Calculated properties

- La2Cu4P3 (I-4m2): MACE-MPA-0 (machine-learned potential) B_0 92 GPa
- Hf2ZrTiN4 (Pmmm): HSE12s B_0 292 GPa
- C15 NpOs2: r2SCAN B_0 222 GPa
- Pb3ZnSSe3 (Cm): MACE-MPA-0 (machine-learned potential) B_0 21 GPa